A (211) slab of Cr3Si-type triniobium aluminide was studied in r2SCAN+rVV10, where its surface energy equals 2.37 J/m2. Within DFT-r2SCAN, a (0001) slab of SrTa2O11P2 in #166 is found to have a surface energy of 0.63 J/m2.